DFT results

SiGe (F-43m) with Sn on 3.7% of the Ge sites (8.7×10²⁰ cm⁻³), ordered alloy, periodic array of neutral dopants, at the undoped r2SCAN lattice, no spin-orbit coupling
functional: TASK on r2SCAN geometries
remark: not checked against measurements
position of the L conduction-band minimum relative to Ec before doping: 0.541 eV
doping-induced change in the conduction valley offset EL − Ec: 0.014 eV

N-substituted SiGe (F-43m, 3.7% N occupancy on the Ge site, 8.7×10²⁰ cm⁻³), ordered alloy, periodic array of neutral dopants, at the undoped r2SCAN lattice, site symmetry 3m, no spin-orbit coupling
functional: LAK on r2SCAN geometries
remark: not checked against measurements; another form is close in energy, and other methods may prefer it
position of the L conduction-band minimum relative to Ec before doping: 0.451 eV

SiGe (F-43m) with In on 6.25% of the Ge sites (1.5×10²¹ cm⁻³), ordered alloy, periodic array of neutral dopants, at the undoped r2SCAN lattice, no spin-orbit coupling
functional: LAK on r2SCAN geometries
remark: not checked against measurements
position of the L conduction-band minimum relative to Ec before doping: 0.450 eV

In-substituted SiGe (F-43m, 1.56% In occupancy on the Si site, 3.7×10²⁰ cm⁻³), ordered alloy, periodic array of neutral dopants, at the undoped r2SCAN lattice, no spin-orbit coupling
functional: TASK on r2SCAN geometries
remark: not checked against measurements
position of the L conduction-band minimum relative to Ec before doping: 0.541 eV
doping-induced change in the conduction valley offset EL − Ec: -0.006 eV

SiGe (F-43m) with Ga on 6.25% of the Ge sites (1.5×10²¹ cm⁻³), ordered alloy, periodic array of neutral dopants, at the undoped r2SCAN lattice, no spin-orbit coupling
functional: HSE06 on r2SCAN geometries
remark: not checked against measurements
position of the L conduction-band minimum relative to Ec before doping: 0.426 eV
doping-induced change in the conduction valley offset EL − Ec: 0.033 eV

GaAs (F-43m) with Cd on 6.25% of the Ga sites (1.4×10²¹ cm⁻³), periodic array of neutral dopants, at the undoped r2SCAN lattice, no spin-orbit coupling
functional: HSE06 on r2SCAN geometries
remark: not checked against measurements
position of the L conduction-band minimum relative to Ec before doping: 0.414 eV
doping-induced change in the conduction valley offset EL − Ec: 0.000 eV

GaAs (F-43m) with C on 3.7% of the Ga sites (8.1×10²⁰ cm⁻³), periodic array of neutral dopants, at the undoped r2SCAN lattice, no spin-orbit coupling
functional: LAK on r2SCAN geometries
remark: not checked against measurements
position of the L conduction-band minimum relative to Ec before doping: 0.272 eV

SiGe (F-43m) with a substitutional indium concentration of 1.5×10²¹ cm⁻³ (6.25% of the silicon sublattice), ordered alloy, periodic array of neutral dopants, at the undoped r2SCAN lattice, no spin-orbit coupling
functional: TASK on r2SCAN geometries
remark: not checked against measurements
position of the L conduction-band minimum relative to Ec before doping: 0.541 eV